Calculated properties

We ran LAK on r2SCAN geometries on an In atom (bonded to 5 O; 3.74 Å from the defect) at an O vacancy holding one H (charge -1; as H on metal; the missing O was bonded to 2 In and 1 Zn; nearest metals In at 1.8 Å, In at 1.8 Å, Zn at 2.0 Å, Ga at 3.0 Å and Ga at 3.4 Å) in amorphous InGaZnO4 (cooled at 3 K/ps) (remark: such values missed their lab check, which had only other elements; a learned potential made the glass; metals trap two of the electrons, and in HSE06 such forms are almost never as stable as charge +1) and found that its quadrupole coupling C_Q of ¹¹⁵In is -75 MHz.